First-principles data

YSeH [P-6m2], +0.5% biaxial strain in the (0001) plane by LDA => orientationally averaged effective hole mass (harmonic average) 0.194 mₑ
Sn$_2$Ge$_2$Se$_3$Te [Pm] by rev-vdW-DF2 => orientationally averaged effective hole mass (harmonic average) 0.378 mₑ
LuYO$_3$ [P3m1] by r²SCAN => orientationally averaged effective hole mass (harmonic average) 0.991 mₑ
TiRuO3 [R3c] by r²SCAN => orientationally averaged effective hole mass (harmonic average) 1.107 mₑ
Cs$_2$PbCdCl$_6$ [P4/mmm], -0.5% (001) biaxial strain by GGA-PBEsol => orientationally averaged effective hole mass (harmonic average) 0.232 mₑ, strain energy per atom 0.469 meV per atom, mean in-plane normal stress in the tension-positive convention -0.337 GPa
Th$_2$N$_2$Se [I4/mmm] by mBJ => orientationally averaged effective hole mass (harmonic average) 0.516 mₑ
elpasolite Rb$_2$NaYF$_6$ by vdW-DF-cx (remark: doubtful) => orientationally averaged effective hole mass (harmonic average) 4.517 mₑ
BiSeI [Pnma] by PBE+D3(BJ) (remark: doubtful) => orientationally averaged effective hole mass (harmonic average) 0.594 mₑ
HfSnO4 [P-4m2] by GGA-PBEsol => orientationally averaged effective hole mass (harmonic average) 1.721 mₑ
WMoS$_2$Te$_2$, freestanding sheet, in-plane strain: +2.4%, biaxial by GGA-PBEsol (remark: doubtful) => orientationally averaged effective hole mass (harmonic average) 0.497 mₑ
pyrite-type MgTe$_2$ [Pa$\bar{3}$] by LDA (remark: doubtful) => orientationally averaged effective hole mass (harmonic average) 0.429 mₑ
MgSc$_2$O$_4$ [I4/mmm], lattice fixed to that of MgY$_2$O$_4$ by GGA-PBEsol => orientationally averaged effective hole mass (harmonic average) 1.188 mₑ
CaMnO$_2$ [C2/m] by GGA-PBE (remark: doubtful) => orientationally averaged effective hole mass (harmonic average) 1.283 mₑ
α-NaAlO$_2$ [R$\bar{3}$m], under uniaxial strain of +1% in the [1$\bar{1}$00] direction by r²SCAN (remark: doubtful) => orientationally averaged effective hole mass (harmonic average) 2.326 mₑ
GaAl$_2$BN$_4$ [Pmm2] by vdW-DF-cx => orientationally averaged effective hole mass (harmonic average) 0.699 mₑ
ScAlO$_3$ [R3c] by LDA => orientationally averaged effective hole mass (harmonic average) 1.075 mₑ, Voigt–Reuss–Hill shear modulus 109.4 GPa, Young's modulus (Voigt–Reuss–Hill average) 276.5 GPa, C$_{11}$ 404.2 GPa, C$_{12}$ 188.4 GPa [experiment: ScAlO3 (perovskite, Pnma): shear modulus = 140 GPa (isotropic aggregate)]
Ga8Te3Se3S2 [Pm], +4.5% shear strain between [100] and [010] by PBE+D3 => orientationally averaged effective hole mass (harmonic average) 0.220 mₑ
β-quartz GeO$_2$ [P6$_2$22] by GGA-PBEsol (remark: doubtful) => orientationally averaged effective hole mass (harmonic average) 3.445 mₑ
h-WO$_3$ [P6/mmm], +3% strain along the [1$\bar{1}$00] axis, no transverse cell relaxation by RPBE (remark: doubtful) => orientationally averaged effective hole mass (harmonic average) 1.881 mₑ
Ba$_3$ZrTi$_2$O$_9$ [Cmmm], +1.6% strain along the [100] axis, no transverse cell relaxation by PW91 (remark: doubtful) => orientationally averaged effective hole mass (harmonic average) 1.334 mₑ
karrooite (MgTi$_2$O$_5$) by GGA-PBE (remark: doubtful) => orientationally averaged effective hole mass (harmonic average) 1.123 mₑ
GeC$_5$ [P3m1], +1.2% (0001) biaxial strain by GFN1-xTB (tight binding) => orientationally averaged effective hole mass (harmonic average) 0.745 mₑ, strain energy per atom 4.892 meV per atom, mean in-plane normal stress in the tension-positive convention 8.422 GPa
Ge2SbScS5 [P3m1] by rev-vdW-DF2 => orientationally averaged effective hole mass (harmonic average) 1.319 mₑ
YSc2Al3N6 [C2] by LDA => orientationally averaged effective hole mass (harmonic average) 0.421 mₑ